formula & space group & theory & result \\
\hline
rhombohedral RbLuSe2 & R-3m, rhombohedral & r2SCAN+rVV10 & square root of the per-axis mean-square displacement (MSD) of Rb at 298 K 0.125 Å; square root of the per-axis mean-square displacement (MSD) of Lu at 298 K 0.091 Å; square root of the per-axis mean-square displacement (MSD) of Se at 298 K 0.093 Å \\
Ba4As2Se & Fd-3m & r2SCAN+rVV10 & square root of the per-axis mean-square displacement (MSD) of Ba at 0 K 0.045 Å; square root of the per-axis mean-square displacement (MSD) of As at 0 K 0.051 Å; square root of the per-axis mean-square displacement (MSD) of Se at 0 K 0.053 Å \\